{"formula": "CTaZr", "sg": "P3m1, No. 156", "xc": "r²SCAN+rVV10", "density of states N(E) averaged over approximately E_F ± 0.4 eV [states/eV per atom]": 0.714}
{"formula": "SiTa2V3", "sg": "P63/mmc, No. 194", "case": "(0001) in-plane biaxial strain of +3%", "xc": "PBE", "density of states N(E) averaged over approximately E_F ± 0.4 eV [states/eV per atom]": 1.090, "E_strained − E_unstrained [meV/atom]": 21.11, "mean in-plane stress (negative in compression) [GPa]": 6.663}
{"formula": "IrNiRu2Si8", "sg": "P2/m, No. 10", "case": "(001) in-plane biaxial strain of +0.5%", "xc": "r2SCAN", "density of states N(E) averaged over approximately E_F ± 0.4 eV [states/eV per atom]": 0.394, "E_strained − E_unstrained [meV/atom]": 0.265, "mean in-plane stress (negative in compression) [GPa]": 0.758}
{"formula": "ordered Ni2Ge0.75Si0.25", "sg": "Imm2, No. 44", "case": "at p = 6 GPa", "xc": "PBEsol", "density of states N(E) averaged over approximately E_F ± 0.4 eV [states/eV per atom]": 0.514}
{"formula": "AuMn", "sg": "Pm-3m, No. 221", "measured": "AuMn (phase not stated): ordered moment 4.6 μB (for Mn, neutron diffraction)", "xc": "PW91", "density of states N(E) averaged over approximately E_F ± 0.4 eV [states/eV per atom]": 0.556, "maximum site-projected spin moment [Bohr magnetons]": 3.732}
{"formula": "Al2Hf2MnMo", "sg": "Amm2, No. 38", "xc": "PBE", "density of states N(E) averaged over approximately E_F ± 0.4 eV [states/eV per atom]": 0.833, "spin polarisation near the Fermi level [%]": -3.24, "maximum site-projected spin moment [Bohr magnetons]": 2.481}
{"formula": "BrPPd2", "sg": "P-6m2, No. 187", "xc": "LDA", "remark": "doubtful", "density of states N(E) averaged over approximately E_F ± 0.4 eV [states/eV per atom]": 0.681}
{"formula": "CoNi4Si10", "sg": "Immm, No. 71", "case": "uniaxially strained by +1% along [001]", "xc": "PW91", "density of states N(E) averaged over approximately E_F ± 0.4 eV [states/eV per atom]": 0.243, "E_strained − E_unstrained [meV/atom]": 0.667, "uniaxial stress (+ tensile, − compressive) [GPa]": 1.583}
{"formula": "In6GaN2As5", "sg": "R3m", "xc": "PBEsol", "density of states N(E) averaged over approximately E_F ± 0.4 eV [states/eV per atom]": 0.114}
{"formula": "Li3Cu4NbO8", "sg": "C2/m", "case": "+2.4% uniaxial strain along [001], other dimensions held", "xc": "PBEsol", "density of states N(E) averaged over approximately E_F ± 0.4 eV [states/eV per atom]": 0.255, "spin polarisation near the Fermi level [%]": 5.31, "maximum site-projected spin moment [Bohr magnetons]": 0.525, "E_strained − E_unstrained [meV/atom]": 2.854, "uniaxial stress (+ tensile, − compressive) [GPa]": 4.332}
{"formula": "Mo2NbReS8", "sg": "P-6m2, No. 187", "xc": "LDA", "density of states N(E) averaged over approximately E_F ± 0.4 eV [states/eV per atom]": 0.402}
{"formula": "rhombohedral antimony", "sg": "R-3m, No. 166", "xc": "PBE", "remark": "doubtful", "density of states N(E) averaged over approximately E_F ± 0.4 eV [states/eV per atom]": 0.163}
{"formula": "MoNbSi8W2", "sg": "P2/m, No. 10", "case": "(010) in-plane biaxial strain of +0.5%", "xc": "PBE", "density of states N(E) averaged over approximately E_F ± 0.4 eV [states/eV per atom]": 0.210}
{"formula": "C2GeSi4Sn", "sg": "Pm, No. 6", "case": "71% unlike-species pairs, Pm ordering", "xc": "GFN1-xTB (tight binding)", "density of states N(E) averaged over approximately E_F ± 0.4 eV [states/eV per atom]": 0.294}
{"formula": "CN2NbTa2", "sg": "Imm2, No. 44", "xc": "vdW-DF-C09", "density of states N(E) averaged over approximately E_F ± 0.4 eV [states/eV per atom]": 0.239}
{"formula": "Se8SnTaTi2", "sg": "P2/m, No. 10", "case": "at p = 2 GPa", "xc": "r²SCAN+D3(BJ)", "remark": "doubtful", "density of states N(E) averaged over approximately E_F ± 0.4 eV [states/eV per atom]": 0.293}
{"formula": "HfNb3O8", "sg": "C222, No. 21", "case": "lattice fixed to that of HfTi3O8", "xc": "LAK", "density of states N(E) averaged over approximately E_F ± 0.4 eV [states/eV per atom]": 0.650}
{"formula": "Ir5Mo7Pt3W", "sg": "Pm, No. 6", "case": "+2% uniaxial deformation along [001], cell otherwise fixed", "xc": "PBEsol", "density of states N(E) averaged over approximately E_F ± 0.4 eV [states/eV per atom]": 0.608, "E_strained − E_unstrained [meV/atom]": 9.848, "uniaxial stress (+ tensile, − compressive) [GPa]": 10.78}
{"formula": "Pd4Se5Te5Zr", "sg": "P3m1, No. 156", "xc": "r²SCAN+rVV10", "density of states N(E) averaged over approximately E_F ± 0.4 eV [states/eV per atom]": 0.399}
{"formula": "Al2B4N5P", "sg": "Cm, No. 8", "case": "at p = 0.5 GPa", "xc": "LDA", "density of states N(E) averaged over approximately E_F ± 0.4 eV [states/eV per atom]": 0.088}
{"formula": "Co6Ge6Mg", "sg": "P6/mmm, No. 191", "case": "(10-10) in-plane biaxial strain of +0.5%", "xc": "PBE", "density of states N(E) averaged over approximately E_F ± 0.4 eV [states/eV per atom]": 0.613, "E_strained − E_unstrained [meV/atom]": 0.785, "mean in-plane stress (negative in compression) [GPa]": 1.732}
{"formula": "Fe13Mn3", "sg": "P4/mmm, No. 123", "xc": "WC", "density of states N(E) averaged over approximately E_F ± 0.4 eV [states/eV per atom]": 1.123, "spin polarisation near the Fermi level [%]": 43.13, "maximum site-projected spin moment [Bohr magnetons]": 2.338}
{"formula": "I2MoP2W", "sg": "Pmc21, No. 26", "case": "biaxially strained by -4.5% in the (010) plane, cell otherwise fixed", "xc": "r²SCAN+D3(BJ)", "density of states N(E) averaged over approximately E_F ± 0.4 eV [states/eV per atom]": 0.504, "E_strained − E_unstrained [meV/atom]": 56.95, "mean in-plane stress (negative in compression) [GPa]": -9.524}
{"formula": "N6Nb2Ti3Zr", "sg": "P3m1, No. 156", "case": "at p = 12 GPa", "xc": "PBE", "density of states N(E) averaged over approximately E_F ± 0.4 eV [states/eV per atom]": 0.419}
{"formula": "Mo6NiSe8", "sg": "R-3, No. 148", "xc": "PBE", "density of states N(E) averaged over approximately E_F ± 0.4 eV [states/eV per atom]": 0.706, "spin polarisation near the Fermi level [%]": -8.79, "maximum site-projected spin moment [Bohr magnetons]": 0.243}
{"formula": "CaCr4S8", "sg": "R-3m, No. 166", "case": "without spin polarization", "xc": "LDA", "remark": "doubtful", "density of states N(E) averaged over approximately E_F ± 0.4 eV [states/eV per atom]": 0.914}
{"formula": "KTe2O6", "sg": "Fd-3m", "xc": "r2SCAN", "density of states N(E) averaged over approximately E_F ± 0.4 eV [states/eV per atom]": 0.060}
{"formula": "pyrite-type platinum diantimonide", "xc": "PW91", "density of states N(E) averaged over approximately E_F ± 0.4 eV [states/eV per atom]": 0.209}
{"formula": "bilayer strontium ruthenate (Sr3Ru2O7)", "sg": "I4/mmm, No. 139", "xc": "PBEsol", "density of states N(E) averaged over approximately E_F ± 0.4 eV [states/eV per atom]": 0.473, "spin polarisation near the Fermi level [%]": -14.57, "maximum site-projected spin moment [Bohr magnetons]": 1.164}
{"formula": "CGe2Sn9", "sg": "P3m1, No. 156", "xc": "PBEsol", "density of states N(E) averaged over approximately E_F ± 0.4 eV [states/eV per atom]": 0.206}
{"formula": "tungsten trisulphide (WS3)", "sg": "P6/mmm, No. 191", "xc": "PBEsol", "density of states N(E) averaged over approximately E_F ± 0.4 eV [states/eV per atom]": 0.519}
{"formula": "C3NbTa2", "sg": "C2/c, No. 15", "xc": "PBEsol", "density of states N(E) averaged over approximately E_F ± 0.4 eV [states/eV per atom]": 0.337}